When an O atom (bonded to 1 Si at 1.53 Å; 0.0 Å from the defect's centre; 5.4 Å into the amorphous SiO2 from the interface) at an O dangling bond (backed by one Si) (charge -1; 5.4 Å into the amorphous SiO2 from the interface) in a stack of SiO₂/Si(001) interface at a compressive biaxial strain of 1.5% is calculated with r2SCAN ΔSCF on HSE06 geometries (remark: atoms' shifts narrowly missed their lab check; one small model of the interface), the O 1s CLS vs. the same atom with the defect absent is -5.27 eV. When an O atom (in CoHO2; bonded to O and Co; accepting an H bond from O) of the adsorbed product of the step O-Co(C5H5)* + H2O2 → O-Co(OOH)* + CpH (earlier: CoCp2 binds at O-H and loses Cp as CpH) on α-cristobalite SiO2(101) with 4.9 single silanols per nm² (coverage 0.61 per nm²) is calculated with PBEsol ΔSCF on r2SCAN+rVV10 geometries (remark: not checked against measurements; the product may have lower forms), the O 1s core-electron binding energy shift (ΔCEBE) from the O with bonded neighbours H and O in H₂O₂ vapour is -3.04 eV.